Simulation summary

We ran r²SCAN+rVV10 on B2O3 (Cc) and found that its total (electronic + ionic) dielectric constant is 2.9. As measured, B2O3 (amorphous) has a static permittivity of 3.2 (trace sodium oxide impurity).

When Mg$_{2}$(CH$_{2}$O$_{2}$N)(BO$_{3}$) (Ama2, no. 40) is calculated with r²SCAN+rVV10, the total (electronic + ionic) dielectric constant is 3.9.

When Fe2TiO5 (C2/m) is calculated with r²SCAN+U, with HSE06's ε∞, the total (electronic + ionic) dielectric constant is 31.7.

We ran r²SCAN on Ag$_{2}$TaSbO$_{6}$ (C2/m, no. 12) and found that its total (electronic + ionic) dielectric constant is 14.1.

When takedaite (tricalcium borate) is calculated with r²SCAN, the total (electronic + ionic) dielectric constant is 10.2.